| compound | symmetry | case | method | remark | result |
|---|---|---|---|---|---|
| RuSi | Pm-3m, #221 | compressed along the [100] axis, cell otherwise free to relax | r²SCAN | past the first instability in r2SCAN | deformation energy (12% compressive strain) 363.0 meV atom⁻¹; deformation energy (14% compressive strain) 515.8 meV atom⁻¹; deformation energy (16% compressive strain) 690.0 meV atom⁻¹; deformation energy (17% compressive strain) 779.9 meV atom⁻¹; deformation energy (18% compressive strain) 869.0 meV atom⁻¹ |
| CdSe | F-43m, #216 | shear plane (111), shear direction [11-2], remaining stresses zero | r²SCAN | - | strain energy at 1.4% shear strain 0.2 meV atom⁻¹; strain energy at 3.5% shear strain 1.1 meV atom⁻¹; strain energy at 7% shear strain 4.4 meV atom⁻¹; strain energy at 10.5% shear strain 9.4 meV atom⁻¹; strain energy at 14% shear strain 15.9 meV atom⁻¹; strain energy at 17.5% shear strain 23.8 meV atom⁻¹ |
| WS2 | P63/mmc, #194 | polytype 2H, tensile axis [2-1-10], other σ_ij = 0 | r2SCAN+rVV10 | the structure may change to another form before the highest stress | E_strain at tensile strain ε = 15.3% 207.5 meV atom⁻¹; E_strain at tensile strain ε = 15.6% 214.1 meV atom⁻¹; E_strain at tensile strain ε = 15.9% 220.6 meV atom⁻¹; E_strain at tensile strain ε = 16.2% 226.7 meV atom⁻¹; E_strain at tensile strain ε = 16.6% 233.4 meV atom⁻¹; E_strain at tensile strain ε = 16.9% 240.0 meV atom⁻¹ |
| InP | F-43m, #216 | ordered alloy with Cd substituting for 1 of 8 In atoms, In7CdP8 (F-43m), uncharged cell, stretched in the [111] direction with all other strains free to relax | r²SCAN | - | E_strain at tensile strain ε = 15% 152.5 meV atom⁻¹; E_strain at tensile strain ε = 17.5% 199.8 meV atom⁻¹; E_strain at tensile strain ε = 18.8% 223.8 meV atom⁻¹; E_strain at tensile strain ε = 20% 244.4 meV atom⁻¹ |
| Si | P63/mmc, #194 | hexagonal-diamond structure, in shear on (0001) along [1-100], other stresses relaxed | r²SCAN | - | strain energy at 21% shear strain 141.9 meV atom⁻¹; strain energy at 24.5% shear strain 186.4 meV atom⁻¹; strain energy at 28% shear strain 232.5 meV atom⁻¹; strain energy at 31.5% shear strain 278.3 meV atom⁻¹; strain energy at 35% shear strain 321.8 meV atom⁻¹ |
| ZrN | Fm-3m, #225 | compressed along the [110] axis, cell otherwise free to relax | r²SCAN | past the first instability in r2SCAN | deformation energy (30% compressive strain) 1981.9 meV atom⁻¹ |
| NbAl3 | I4/mmm, #139 | D0₂₂, strain along the (110) normal only, in-plane cell frozen | r²SCAN | - | E_strain at tensile strain ε = 18% 321.3 meV atom⁻¹; E_strain at tensile strain ε = 21% 404.0 meV atom⁻¹; E_strain at tensile strain ε = 24% 487.7 meV atom⁻¹; E_strain at tensile strain ε = 27% 570.4 meV atom⁻¹ |
| CuAl2 | I4/mcm, #140 | C16-type, [001] tensile loading, transverse and shear stresses relaxed | r²SCAN | - | E_strain at tensile strain ε = 1% 0.8 meV atom⁻¹; E_strain at tensile strain ε = 2.5% 4.6 meV atom⁻¹; E_strain at tensile strain ε = 5% 16.7 meV atom⁻¹; E_strain at tensile strain ε = 5.6% 20.5 meV atom⁻¹; E_strain at tensile strain ε = 6.2% 24.4 meV atom⁻¹; E_strain at tensile strain ε = 6.9% 28.3 meV atom⁻¹ |
| GaSb | F-43m, #216 | biaxial tension, ε_xx = ε_yy, σ_zz = 0, z ⊥ (111) | r²SCAN | - | strain energy at 12% biaxial strain 232.6 meV atom⁻¹; strain energy at 14% biaxial strain 299.5 meV atom⁻¹; strain energy at 16% biaxial strain 370.4 meV atom⁻¹; strain energy at 18% biaxial strain 443.8 meV atom⁻¹; strain energy at 20% biaxial strain 518.5 meV atom⁻¹; strain energy at 22% biaxial strain 594.1 meV atom⁻¹ |
| AlP | F-43m | in tension along [111], other stresses relaxed | r²SCAN | - | E_strain at tensile strain ε = 1% 1.1 meV atom⁻¹; E_strain at tensile strain ε = 2.5% 6.5 meV atom⁻¹; E_strain at tensile strain ε = 5% 25.2 meV atom⁻¹; E_strain at tensile strain ε = 7.5% 55.2 meV atom⁻¹; E_strain at tensile strain ε = 10% 95.1 meV atom⁻¹; E_strain at tensile strain ε = 12.5% 142.9 meV atom⁻¹ |
| AuAl2 | Fm-3m, #225 | fluorite phase, (001)[110] shear deformation with the remaining strain components free to relax | r²SCAN | - | strain energy at 1.4% shear strain 0.6 meV atom⁻¹; strain energy at 3.5% shear strain 3.6 meV atom⁻¹; strain energy at 7% shear strain 14.8 meV atom⁻¹; strain energy at 10.5% shear strain 34.2 meV atom⁻¹ |
| Al3Sc | Pm-3m, #221 | L12 phase, uniaxially strained perpendicular to the (100) planes, in-plane lattice constrained | r²SCAN | past the first instability in r2SCAN | E_strain at tensile strain ε = 15% 171.7 meV atom⁻¹; E_strain at tensile strain ε = 18% 226.0 meV atom⁻¹; E_strain at tensile strain ε = 21% 282.5 meV atom⁻¹; E_strain at tensile strain ε = 24% 341.2 meV atom⁻¹; E_strain at tensile strain ε = 27% 401.5 meV atom⁻¹; E_strain at tensile strain ε = 30% 462.6 meV atom⁻¹ |